Calculated properties

| crystal | space group | system | theory | remark | result | expt. |
|---|---|---|---|---|---|---|
| rock-salt PbSe | Fm-3m | (001) surface, 9.3 Å film | WC | - | electron affinity (EA) 3.87 eV | PbSe (Fm-3m): electron affinity 4.2 eV |
| B1 ScSb | - | - | DFT-PBE | - | a-axis length 5.878 Å; density ρ 5.452 g/cm^3; mean nearest-neighbor separation 2.939 Å; shortest interatomic distance 2.939 Å | a = 5.859 Å (NaCl type) |
| HfZrGe₂O₈ | I-4 | neutral Li interstitial (Liᵢ), 24-site supercell, all Δμ = 0 relative to the elemental phases | DFT-PBEsol | - | formation energy 1.31 eV | - |
| Hf3CN2 | I4/mmm | - | rev-vdW-DF2 | - | density of states within about 0.2 eV of the Fermi energy 0.240 states/eV per atom | - |
| Ge₃Si₃N₈ | Cc | - | PET-OMat-S (machine-learned potential) | - | heat of formation -0.63 eV per atom | - |
| Pt3S2Se4 | P3m1 | Br substituting for Se (site 4 of 4), 3.57% Br | DFT-PBE | - | density of states within about 0.4 eV of the Fermi energy 0.246 states/eV per atom | - |
| Mo₁₂IrRhNi₂ | Fm-3 | - | SevenNet-0 (machine-learned potential) | - | Voigt–Reuss–Hill shear modulus 72.64 GPa; VRH-averaged elastic modulus E 199.6 GPa; ω_max(Γ) of the simulation cell 239.5 cm-1; alloy formation enthalpy from the Pm-3 parent compounds Mo₆IrNi and Mo₆RhNi -0.863 meV per atom | - |
| AgBiPI | R3m | (11-20) surface plane, 6.1 Å slab | hybrid DFT (HSE06) | - | calculated band-gap energy 0.00 eV | - |
| Hg₄Se₃S | P-43m | - | Stillinger-Weber (force field) | - | θD from elastic constants 173.9 K | - |
| β-Si₃N₄ | - | O at the N position (ON) (site 1 of 2), sublattice concentration 1/16 | revTPSS | - | calculated largest spacing between adjacent energy levels near the Fermi level 4.231 eV; calculated occupied-unoccupied gap 0.000 eV | undoped Si3N4 (amorphous): band gap 5.0 eV (298 K) |
| Hf₃TiNb₂N₆ | C2/m | (100) surface plane, 20.0 Å slab | DFT-PBE | - | surface energy per unit area 1.28 J m⁻² | - |
| Pb₂O₃ | P2₁/c | (010) surface plane, 5.8 Å slab | DFT-PBE | - | ionization potential 5.65 eV | - |
| Hf2ZrS2Se4 | Cm | sheet, 1 layer | r2SCAN+D3(BJ) | - | heat of formation -1.59 eV per atom | - |
| PtAgCu₃ | R3m | (11-20) surface plane, 5.5 Å slab | EAM (force field) | - | surface energy per unit area 1.75 J m⁻² | - |
| CoAgSn₂ | Pmn2₁ | (010) surface plane, 6.9 Å slab | PET-OMat-S (machine-learned potential) | - | surface energy per unit area 0.51 J m⁻² | - |
| MgZnCd2O4 | Cmc21 | - | r2SCAN+rVV10 | doubtful: it includes the strain energy of another functional's geometry | heat of formation -1.75 eV per atom | - |
| MgCdSTe | P3m1 | - | DFT-PBEsol | - | cell volume per atom 28.5 A^3/atom | - |
| Ta₂MoC₃ | C2/m | - | r2SCAN+rVV10 | doubtful: it includes the strain energy of another functional's geometry | heat of formation -0.46 eV per atom | - |
| GeSe2 | I-42d | (110) surface, 10.7 Å film | DFT (LDA) | - | ionization potential 6.09 eV | - |
| Mg₂Ag | I4/mmm | Cd at the Mg position (CdMg), sublattice concentration 1/18 | DFT-PBE | doubtful: it includes the strain energy of another functional's geometry | substitutional energy 0.02 eV | - |
| CuZr₂ | C2/m | (110) surface plane, 6.0 Å slab | EAM (force field) | - | surface energy per unit area 1.38 J m⁻² | - |
| Ga₂PSb | R3m | (11-20) surface plane, 4.1 Å slab | DFT-PBE | - | electron affinity (EA) 3.75 eV | - |
| Mg₃P₂ | P-3m1 | neutral P self-interstitial (Pᵢ), calculated in a cell of 30 atoms | DFT (LDA) | doubtful | total spin magnetic moment of the cell 0.376 μ_B; maximum spin magnetic moment on a single atom 0.103 μ_B | - |
| TaGeSi | P3₂12 | (0001) surface plane, 11.1 Å slab | DFT-PBEsol | - | mean nearest-neighbor separation 2.589 Å; extent of the slab's atomic coordinates along the surface normal 9.300 Å; shortest interatomic distance 2.517 Å | - |